{"formula": "Al2O3(0001) (α phase, clean surface)", "case": "surface Al atom (bonded to 3 O, and to C of the adsorbate; 0.7 Å above the adsorbate-free surface's top heavy atom) beside reacted SiMe3F (split into C2H6FSi (on Al and O) and CH3 (on Al)), at a coverage of 0.73/nm²", "xc": "PBEsol ΔSCF on r2SCAN+rVV10 geometries", "remark": "its lab check passed, but had no case like this; its calibration, in a metal, may not carry over; other products may be lower", "core-level Al 2p3/2 binding energy (from the vacuum level of the adsorbate-free surface, calibrated to one measured line) [eV]": 77.97}